First-principles data

compound & symmetry & system & theory & remark & result \\
\hline
O3-LiMoO2 & - & - & WC & - & mean density of states in a window of roughly ±0.2 eV centred on EF 0.248 states/eV per atom; ⟨vF⟩ 6.746 10⁵ m/s \\
ordered Zr0.5Ti0.5Si & P2_1/m, No. 11 & biaxially strained by +1% in the (100) plane & GGA-PBEsol & - & mean density of states in a window of roughly ±0.2 eV centred on EF 0.290 states/eV per atom; ΔE vs. the undeformed cell 3.055 meV/atom; average in-plane stress (tensile positive) 3.044 GPa \\
RuCoPtAg intermetallic & Pmmm, No. 47 & - & r2SCAN meta-GGA & - & mean density of states in a window of roughly ±0.2 eV centred on EF 0.732 states/eV per atom; ⟨vF⟩ 3.965 10⁵ m/s; spin polarisation of the electronic states near the Fermi level -56.72 %; maximum local spin moment 2.236 Bohr magnetons \\
AlBiGaN & Pmm2, No. 25 & - & revTPSS & - & mean density of states in a window of roughly ±0.2 eV centred on EF 0.339 states/eV per atom; ⟨vF⟩ 7.459 10⁵ m/s \\
MoW & P4/mmm & - & r2SCAN+rVV10 & doubtful & mean density of states in a window of roughly ±0.2 eV centred on EF 0.748 states/eV per atom \\
copper zinc chloride (CuZnCl4) & P-4m2, No. 115 & biaxially strained by -2.25% in the (001) plane & PBE+D3 & - & mean density of states in a window of roughly ±0.2 eV centred on EF 0.401 states/eV per atom; spin polarisation of the electronic states near the Fermi level -90.47 %; maximum local spin moment 0.484 Bohr magnetons \\
SrPtZn intermetallic & Ima2, No. 46 & biaxially strained by +1.6% in the (001) plane & RPBE & - & mean density of states in a window of roughly ±0.2 eV centred on EF 0.415 states/eV per atom \\
vanadium tin selenide (VSnSe4) & - & isolated sheet & WC & - & mean density of states in a window of roughly ±0.2 eV centred on EF 0.450 states/eV per atom; maximum local spin moment 0.649 Bohr magnetons \\